Simulation summary

NaIBr2 (P63/mmc), (11-20) surface, 9.2 Å film / LDA (remark: doubtful: it includes the strain energy of another functional's geometry) / surface energy: 0.19 J/m²
ScMoO2 (10-10) (R-3m), 4.4 Å film / r²SCAN (remark: doubtful: it includes the strain energy of another functional's geometry) / surface energy: 1.18 J/m²
ilmenite zinc metastannate (11-20), 5.3 Å film / GGA-PBEsol / surface energy: 1.16 J/m²
AgCu4Zn5 (1 1 0) (P4/mmm), 8.1 Å film / HSE (remark: doubtful: it includes the strain energy of another functional's geometry) / surface energy: 1.16 J/m²